{"formula": "B19 MoRh", "xc": "r2SCAN", "interband imaginary permittivity ε″ at 3 eV": 30, "interband imaginary permittivity ε″ at 5 eV": 11}
{"formula": "B₈Ir₄Nb₃V₅", "sg": "Pm", "xc": "r2SCAN", "2p orbital population per B atom (occupied states)": 2.6, "boron 2p band centre (filled states only, Fermi level at zero) [eV]": -4.87}
{"formula": "Al₄Ge₂RuY₂", "sg": "I4/mmm", "xc": "r2SCAN", "mean Y Bader volume [Å^3]": 16.5, "mean Ru Bader volume [Å^3]": 38.4, "mean Al Bader volume [Å^3]": 9.3, "mean Ge Bader volume [Å^3]": 32.1}
{"formula": "O₈RaV₂Zr", "sg": "P3̄m1", "xc": "r2SCAN", "energy separation ΔE to the next valence band [eV]": 0.11}
{"formula": "Cl₆CrLi₂Na", "sg": "C2/c", "xc": "r2SCAN+U", "shortest Li–Cl bond length [Å]": 2.34, "shortest Cr–Cl bond length [Å]": 2.35, "shortest Na–Cl bond length [Å]": 2.70}
{"formula": "KLiMnN2", "sg": "C2/m", "xc": "r2SCAN", "shortest Mn–N bond length [Å]": 1.85, "shortest Li–N bond length [Å]": 1.95, "shortest K–N bond length [Å]": 2.79}
{"formula": "CuInSe₂", "sg": "I4̄2m", "lab value": "CuInSe2 (chalcopyrite, I-42d): refractive index 2.7 (at 1400 nm, 300 K), electronic permittivity 8.1 (300 K)", "xc": "r2SCAN+rVV10 shifted to the HSE06 gap", "static refractive index n(0)": 2.62, "high-frequency dielectric constant": 6.89, "real part of the complex refractive index at 589 nm": 2.89, "zero-frequency electronic birefringence Δn(0)": 0.088, "589 nm birefringence": 0.161, "threshold energy for direct absorption of 1 per micrometer [eV]": 2.46}
{"formula": "HfSiTi₂", "sg": "Cmcm", "xc": "r2SCAN", "density of states at the Fermi energy [per eV per atom]": 0.85}
{"formula": "Nd₆O₁₂W", "sg": "R3̄", "xc": "r2SCAN", "CBM effective mass [m₀]": 9.70}
{"formula": "Fe₆Ga₆La", "sg": "Immm", "xc": "r2SCAN", "electric field gradient Vzz at La [×10²¹ V/m²]": -9.23, "asymmetry parameter of the electric field gradient at La": 0.85, "unsigned quadrupole coupling constant (QCC) of La [MHz]": 46.0, "position of the highest-frequency peak in the lanthanum NQR spectrum [MHz]": 9.09}
{"formula": "CuZr", "sg": "Pm3̄m", "lab value": "CuZr (amorphous): bulk modulus 101.2 GPa (metallic glass)", "xc": "r2SCAN", "B0 [GPa]": 126}
{"formula": "Al₃Ge₂IrY₃", "sg": "P6̄2m", "xc": "r2SCAN", "ρλ product along the least favorable axis [×10⁻¹⁶ Ω m²]": 41.5}
{"formula": "HfMoSb4", "sg": "Cm", "xc": "r2SCAN", "mean Hf Bader volume [Å^3]": 15.2, "mean Mo Bader volume [Å^3]": 17.2, "mean Sb Bader volume [Å^3]": 26.6}
{"formula": "Y5TiP6", "sg": "C2/m", "xc": "r2SCAN", "4d orbital population per Y atom (occupied states)": 2.0, "3d orbital population per Ti atom (occupied states)": 2.7, "titanium 3d band centre (filled states only, Fermi level at zero) [eV]": -2.68, "3p orbital population per P atom (occupied states)": 4.0, "phosphorus 3p band centre (filled states only, Fermi level at zero) [eV]": -2.84}
{"formula": "Au₂K₃RbSb₂", "sg": "Pm", "xc": "r2SCAN+rVV10", "CBM effective mass [m₀]": 0.36}
{"formula": "Cu₁₁Mg₄O₁₅", "sg": "Pm", "xc": "r2SCAN", "separation of the two highest valence bands in the VBM spin channel [eV]": 0.03}
{"formula": "K₂S₃Tl₂", "sg": "C2/m", "xc": "r2SCAN+rVV10", "energy above hull (E_hull) [meV/atom]": 80, "cohesive energy [eV per atom]": 3.02, "density [g/cm³]": 4.33, "ΔEf with SOC [eV per atom]": -0.748}
{"formula": "kieserite-type NiSeO₄·H₂O", "xc": "r2SCAN+U", "me* (13° from a*) [m₀]": 0.50, "electron effective mass along b [m₀]": 0.55, "electron effective mass in a direction tilted 13 degrees from the c axis [m₀]": 0.65}
{"formula": "SrY2Ag", "sg": "P4mm", "xc": "r2SCAN", "mean atomic volume [Å³/atom]": 32.5}
{"formula": "CsO₁₂P₄Pr", "sg": "P2₁", "xc": "r2SCAN", "2p orbital population per O atom (occupied states)": 5.0, "band center ε_2p − E_VBM of occupied O states [eV]": -2.65}
{"formula": "F₄NpO₂Tl₂", "sg": "C2/m", "xc": "HSE06", "computed band gap [eV]": 3.90}
{"formula": "CuPt₉Ti₂", "sg": "P4/mmm", "xc": "r2SCAN", "unsigned quadrupole coupling constant (QCC) of Cu [MHz]": 6.28, "position of the highest-frequency peak in the copper NQR spectrum [MHz]": 3.14}
{"formula": "AlSc₆Zn₂", "sg": "Immm", "xc": "r2SCAN", "density of states at the Fermi energy [per eV per atom]": 0.89}
{"formula": "Hf₃Se₄", "sg": "C2/m", "xc": "r2SCAN", "shortest Hf–Se bond length [Å]": 2.64}